First-principles data

C2* → 2 C* on the Rh(100) surface / harmonic transition-state theory on rev-vdW-DF2 (remark: this method missed its lab check on barriers) / log10 of the forward rate constant in s⁻¹ (200 °C) 4.3 / log10 of the forward rate constant in s⁻¹ (300 °C) 5.7 / log10 of the forward rate constant in s⁻¹ (400 °C) 6.7 / log10 of the backward rate constant in s⁻¹ (300 °C, per site at unit coverages) -10.6
reaction Al(CH3CH(CH2)CH3)2(iPr-amd)* → Al(CH3CH(CH2)CH3)(iPr-amd)* + CH3CH(CH2)CH3* on Al-terminated Ni2Al3(10-11), iPr-amd: N,N'-diisopropylacetamidinate / harmonic transition-state theory on optB88-vdW//rev-vdW-DF2 (remark: the same calculation in rev-vdW-DF2 missed its lab check on barriers) / log10 of the forward rate constant in s⁻¹ (200 °C) 5.3 / log10 of the forward rate constant in s⁻¹ (300 °C) 6.7 / log10 of the forward rate constant in s⁻¹ (400 °C) 7.6 / log10 of the backward rate constant in s⁻¹ (300 °C, per site at unit coverages) -5.2 / log10 of the reaction probability per collision from the gas (300 °C) -0.1